Calculated properties

DFT-PBEsol predicts that tetragonal Ru8Ga (space group I4/mmm) has a compression modulus of 297 GPa.

DFT-PBEsol predicts that tetragonal ordered SnS0.8Se0.2 (space group I4/mmm) has a compression modulus of 60 GPa.